Cd2ClF3 (Cmcm) by hybrid DFT (HSE06) → calculated E<sub>g</sub> (direct) 4.56 eV, calculated energy gap including spin-orbit interaction 4.34 eV